{"compound": "PdSn₂", "space_group": "Fm3̄m, #225", "system": "neutral palladium vacancy (V_{Pd}), 24-atom cell, Sn-rich", "method": "r2SCAN+D3(BJ)", "defect formation energy [eV]": 0.59}
{"compound": "Cs₂SrMnBr₆", "space_group": "P3̄m1, #164", "system": "neutral cesium vacancy (V_{Cs}), 30-atom cell, from the pure elements", "method": "r2SCAN+rVV10", "defect formation energy [eV]": 4.73}
{"compound": "ordered Hg₀.₅Zn₀.₅Se", "space_group": "Pmn2₁, #31", "system": "neutral fluorine in an interstitial position (Fᵢ), 32-atom cell, from the pure elements", "method": "PET-MAD-S 1.6+D3(BJ) (machine-learned potential)", "defect formation energy [eV]": -1.99}
{"compound": "LiLuPdGe", "space_group": "F-43m", "system": "neutral Ge vacancy, 32-atom cell, from the pure elements", "method": "SOGGA", "defect formation energy [eV]": 3.89}
{"compound": "ordered In₁.₅Ga₁.₅NAs₂", "space_group": "Cm, #8", "system": "neutral arsenic vacancy (V_{As}) (site 1 of 3), 36-atom cell, from the pure elements", "method": "r2SCAN+D3(BJ)-ATM", "defect formation energy [eV]": 2.46}
{"compound": "CuGa2Te4", "space_group": "P-42m", "system": "neutral Ga-on-Cu antisite, 28-atom cell, from the pure elements", "method": "DFT-r2SCAN", "defect formation energy [eV]": -1.07}
{"compound": "In₆N₂PAs₃", "space_group": "P1, #1", "system": "neutral phosphorus-on-nitrogen antisite defect (P_{N}) (site 2 of 2), 24-atom cell, from the pure elements", "method": "DFT-r2SCAN", "defect formation energy [eV]": -1.34}
{"compound": "ScPtNiSn", "space_group": "F4̄3m, #216", "system": "neutral tin-on-platinum antisite defect (Sn_{Pt}), 32-atom cell, from the pure elements", "method": "DFT-HSE06", "remark": "doubtful: it includes the strain energy of another functional's geometry", "defect formation energy [eV]": 3.06}
{"compound": "YSc2In3N6", "space_group": "Pmm2", "system": "neutral Sc-on-In antisite (site 3 of 3), 24-atom cell, from the pure elements", "method": "rSCAN", "remark": "doubtful: it includes the strain energy of another functional's geometry", "defect formation energy [eV]": -4.27}
{"compound": "Tl₂Cu₂HfSe₄", "space_group": "C2/m, #12", "system": "neutral thallium vacancy (V_{Tl}), 27-atom cell, from the pure elements", "method": "DFT-r2SCAN", "defect formation energy [eV]": 0.61}
{"compound": "Sc₄S₃", "space_group": "Cmmm, #65", "system": "neutral sulfur vacancy (V_{S}) (site 1 of 2), 28-atom cell, Sc-rich", "method": "optB88-vdW", "remark": "doubtful: it includes the strain energy of another functional's geometry", "defect formation energy [eV]": 0.91}
{"compound": "Ca₂Pt₃NiSi₄", "space_group": "P4̄m2, #115", "system": "neutral silicon self-interstitial (Siᵢ), 30-atom cell, from the pure elements", "method": "MS0", "remark": "doubtful: it includes the strain energy of another functional's geometry", "defect formation energy [eV]": 1.68}
{"compound": "CaCu₆Si₂", "space_group": "P4/mmm, #123", "system": "neutral copper-on-silicon antisite defect (Cu_{Si}), 36-atom cell, from the pure elements", "method": "DFT-r2SCAN", "remark": "doubtful", "defect formation energy [eV]": 1.05}
{"compound": "Ta₃Fe", "space_group": "Pm3̄n, #223", "system": "neutral tantalum-on-iron antisite defect (Ta_{Fe}), 32-atom cell, Fe-rich", "method": "BEEF-vdW", "defect formation energy [eV]": 0.82}
{"compound": "Y₆ZnSe₅", "space_group": "C2/m, #12", "system": "neutral selenium vacancy (V_{Se}) (site 3 of 3), 36-atom cell, from the pure elements", "method": "DFT-r2SCAN", "defect formation energy [eV]": 4.70}
{"compound": "Ir2AuZn4", "space_group": "Cmmm", "system": "neutral Ir vacancy, 28-atom cell, from the pure elements", "method": "DFT-HSE06", "remark": "doubtful: it includes the strain energy of another functional's geometry", "defect formation energy [eV]": 1.22}
{"compound": "ordered Sr₁.₅Ca₀.₅Zn", "space_group": "P4/mmm, #123", "system": "neutral strontium vacancy (V_{Sr}) (14-fold site), 24-atom cell, from the pure elements", "method": "PET-MAD-S 1.6 (machine-learned potential)", "defect formation energy [eV]": 2.06}
{"compound": "Ba2Ag4SnGe3", "space_group": "P-4m2", "system": "neutral Ge interstitial, 30-atom cell, from the pure elements", "method": "SevenNet-l3i5 (machine-learned potential)", "defect formation energy [eV]": 0.95}
{"compound": "Ba₂SnTe₃", "space_group": "P3̄m1, #164", "system": "neutral tellurium vacancy (V_{Te}) (next to 6 Ba), 24-atom cell, from the pure elements", "method": "DFT-HSE06", "remark": "doubtful: it includes the strain energy of another functional's geometry", "defect formation energy [eV]": 4.39}
{"compound": "V₃MnGa₂C₂", "space_group": "P3m1, #156", "system": "neutral carbon vacancy (Vac_{C}) (next to 6 V), 32-atom cell, from the pure elements", "method": "r2SCAN+rVV10", "remark": "doubtful: it includes the strain energy of another functional's geometry", "defect formation energy [eV]": 2.88}
{"compound": "BaLaAgS₃", "space_group": "P2₁/m, #11", "system": "neutral lanthanum vacancy (V_{La}), 24-atom cell, from the pure elements", "method": "DFT-PBEsol", "defect formation energy [eV]": 7.98}
{"compound": "ordered MoS₁.₅Te₀.₅", "space_group": "P2/m, #10", "system": "neutral sulfur self-interstitial (Sᵢ), 24-atom cell, from the pure elements", "method": "r2SCAN+D3(BJ)", "remark": "doubtful: the cell, or its vacuum, may be too small for this result", "defect formation energy [eV]": 1.17}
{"compound": "Ba3Ti2MoO9", "space_group": "P-3m1", "system": "neutral Ti vacancy, 30-atom cell, from the pure elements", "method": "DFT-HSE06", "remark": "doubtful: it includes the strain energy of another functional's geometry", "defect formation energy [eV]": 4.93}
{"compound": "Mg₄AuSn", "space_group": "R3̄m, #166", "system": "neutral gold self-interstitial (Auᵢ), 24-atom cell, from the pure elements", "method": "DFT-PBEsol", "defect formation energy [eV]": -0.88}
{"compound": "Sr2NiCuP2", "space_group": "P-6m2", "system": "neutral P vacancy (next to 3 Cu), 24-atom cell, from the pure elements", "method": "DFT-HSE06", "remark": "doubtful: it includes the strain energy of another functional's geometry", "defect formation energy [eV]": 3.05}
{"compound": "ordered Hf₀.₂₅Zr₀.₇₅Co", "space_group": "Pmmm, #47", "system": "neutral cobalt-on-zirconium antisite defect (Co_{Zr}) (site 1 of 2), 32-atom cell, from the pure elements", "method": "DFT-PBEsol", "defect formation energy [eV]": 0.24}
{"compound": "BaPtIrGe2", "space_group": "I-4m2", "system": "neutral Ge vacancy, 25-atom cell, from the pure elements", "method": "DFT-PBEsol", "defect formation energy [eV]": 1.85}
{"compound": "BaSn5Te6", "space_group": "C2/m", "system": "neutral Sn vacancy (site 1 of 3), 36-atom cell, from the pure elements", "method": "PET-MAD-S 1.6 (machine-learned potential)", "defect formation energy [eV]": 0.66}
{"compound": "ordered W₀.₇₅Mo₀.₂₅Se₁.₅Te₀.₅", "space_group": "Imm2, #44", "system": "neutral molybdenum-on-tungsten antisite defect (Mo_{W}) (next to 6 Se), 24-atom cell, from the pure elements", "method": "r2SCAN+rVV10", "defect formation energy [eV]": -0.43}
{"compound": "K₂NaInI₄", "space_group": "P2/m, #10", "system": "neutral potassium vacancy (V_{K}) (site 1 of 2), 32-atom cell, from the pure elements", "method": "DFT (LDA)", "remark": "doubtful: it includes the strain energy of another functional's geometry", "defect formation energy [eV]": 3.33}
{"compound": "PtAlO₄", "space_group": "I4₁md, #109", "system": "neutral platinum-on-aluminum antisite defect (Pt_{Al}), 24-atom cell, from the pure elements", "method": "PET-MAD-S 1.6 (machine-learned potential)", "defect formation energy [eV]": 6.18}
{"compound": "Ca₂Ir₂InSn₃", "space_group": "Cm, #8", "system": "neutral tin-on-calcium antisite defect (Sn_{Ca}) (next to 2 In, 3 Ir and 8 Sn), 32-atom cell, from the pure elements", "method": "DFT-HSE06", "remark": "doubtful: it includes the strain energy of another functional's geometry", "defect formation energy [eV]": 1.81}